Calculated properties

Formula & Space group & Functional & Incompressibility [GPa] \\
\hline
Ca$_{4}$Pt$_{7}$Ge$_{6}$ & Im-3m & r2SCAN & 113 \\